DFT results

At the the study of a defect (r2SCAN+rVV10, along one configuration coordinate) level, Sn on Sb's site in YSb4I15 (space group P-1) shows a FWHM of the defect emission band at 300 K of 0.37 eV and a defect Huang-Rhys factor S of 32.7.